DFT results

When hexagonal Cu₅Si (101̄0) (space group P6̄2m) (15.2 Å thick film) is calculated with DFT (LDA), the average DOS within approximately ±0.2 eV of the Fermi level is 0.347 states/eV per atom.
When neutral N at an interstitial site in hexagonal SrPtGa (space group P6̄m2) (supercell size: 24 atoms, reference: pure elements) is calculated with DFT-PBEsol (remark: doubtful), the defect formation energy is -0.45 eV.
When a film, in (100) orientation, of Hf₅In₂ (film thickness ~13 Å, {211}-oriented with respect to the parent cubic axes, Sc in place of the outermost Hf) is calculated with DFT (r2SCAN), the average DOS within approximately ±0.2 eV of the Fermi level is 1.009 states/eV per atom.
When rhombohedral ordered Ba₃Mo₁.₅W₀.₅O₉ (space group R3) is calculated with hybrid DFT (HSE06), the calculated band gap is 4.42 eV.